When CsHgFCl2 [P2_1/m] is calculated with DFT (r2SCAN), the formation energy is -1.66 eV per atom.